Simulation summary

scalar-relativistic r2SCAN run on an isolated pair of neutral Cl and Se atoms, lowest electronic state found, positive if the Se end is positive finished: dipole moment (0.5 Å apart) = -0.22 D, dipole moment (0.6 Å apart) = -0.43 D, dipole moment (0.7 Å apart) = -0.26 D, dipole moment (0.8 Å apart) = -0.21 D, dipole moment (0.9 Å apart) = -1.02 D, dipole moment (1 Å apart) = -1.22 D
ωB97M-V without VV10//ωB97X-D3(BJ) run on gaseous AlH(tBu), name: (tert-butyl)hydridoaluminium finished: dipole moment = 0.69 D
ωB97X-V run on gaseous Ru(C6H6) finished: dipole moment = 0.64 D
scalar-relativistic r2SCAN run on isolated system of one neutral neon atom and one neutral iridium atom, lowest electronic state found, positive if the Ir end is positive finished: dipole moment (1.2 Å apart) = -3.32 D, dipole moment (1.3 Å apart) = -2.72 D, dipole moment (1.4 Å apart) = -2.28 D, dipole moment (1.5 Å apart) = -2.12 D, dipole moment (1.6 Å apart) = -1.83 D, dipole moment (1.8 Å apart) = -1.59 D
PBE0-D3(BJ) run on gaseous [B(NHtBu)3]2 (remark: a species has a lower, rearranged form) finished: dipole moment = 0.00 D, HOMO energy = -5.92 eV, calculated HOMO-LUMO gap = 5.62 eV, zero-point energy = 2214.5 kJ/mol, standard entropy at 298 K = 1009 J/(mol K), harmonic wavenumber of the strongest infrared band = 1532 cm-1
ωB97M-V without VV10//ωB97X-D3(BJ) run on gaseous PMe2, name: dimethylphosphorus finished: dipole moment = 1.42 D
PBE0-D3(BJ) run on gaseous Cu(OEt) finished: dipole moment = 3.31 D, HOMO energy = -6.33 eV, calculated HOMO-LUMO gap = 3.77 eV, zero-point energy = 181.3 kJ/mol, standard entropy at 298 K = 320 J/(mol K), harmonic wavenumber of the strongest infrared band = 2959 cm-1
PBE0-D3(BJ) run on gaseous [BH2(OMe)]2 finished: dipole moment = 0.16 D, HOMO energy = -7.53 eV, calculated HOMO-LUMO gap = 7.44 eV, zero-point energy = 349.6 kJ/mol, standard entropy at 298 K = 347 J/(mol K), harmonic wavenumber of the strongest infrared band = 2579 cm-1
scalar-relativistic r2SCAN run on isolated system of one neutral beryllium atom and one neutral scandium atom, lowest electronic state found, positive if the Sc end is positive finished: dipole moment (0.3 Å apart) = 0.45 D, dipole moment (0.35 Å apart) = 0.30 D, dipole moment (0.4 Å apart) = 0.08 D, dipole moment (0.45 Å apart) = -0.22 D, dipole moment (0.5 Å apart) = -0.55 D, dipole moment (0.6 Å apart) = 2.73 D
ωB97M-V without VV10//ωB97X-D3(BJ) run on gaseous AlMe2(SiH3), name: dimethyl(silyl)aluminium finished: dipole moment = 1.34 D
PBE0-D3(BJ) run on gaseous Ni(CO)4 finished: dipole moment = 0.00 D, HOMO energy = -7.74 eV, calculated HOMO-LUMO gap = 6.72 eV, zero-point energy = 84.7 kJ/mol, standard entropy at 298 K = 394 J/(mol K)
PBE0-D3(BJ) run on gaseous LaCl2I finished: dipole moment = 1.17 D, HOMO energy = -7.70 eV, calculated HOMO-LUMO gap = 5.02 eV, zero-point energy = 5.6 kJ/mol, standard entropy at 298 K = 380 J/(mol K), harmonic wavenumber of the strongest infrared band = 329 cm-1
PBE0-D3(BJ) run on gaseous PtMe2(cod), cod: 1,5-cyclooctadiene finished: dipole moment = 3.68 D, HOMO energy = -6.27 eV, calculated HOMO-LUMO gap = 5.40 eV, zero-point energy = 672.9 kJ/mol, standard entropy at 298 K = 458 J/(mol K), harmonic wavenumber of the strongest infrared band = 3016 cm-1
ωB97M-V without VV10//ωB97X-D3(BJ) run on gaseous GaMe2(SiMe3), name: dimethyl(trimethylsilyl)gallium finished: dipole moment = 0.40 D
PBE0-D3(BJ) run on gaseous InF3(NH2Me) finished: dipole moment = 6.44 D, HOMO energy = -9.84 eV, calculated HOMO-LUMO gap = 8.08 eV, zero-point energy = 191.2 kJ/mol, standard entropy at 298 K = 411 J/(mol K), harmonic wavenumber of the strongest infrared band = 592 cm-1
scalar-relativistic r2SCAN run on isolated system of one neutral helium atom and one neutral yttrium atom, lowest electronic state found, positive if the Y end is positive finished: dipole moment (2.2 Å apart) = -1.35 D, dipole moment (2.4 Å apart) = -1.28 D, dipole moment (2.6 Å apart) = -1.13 D, dipole moment (2.8 Å apart) = -0.95 D, dipole moment (3 Å apart) = -0.76 D, dipole moment (3.25 Å apart) = -0.56 D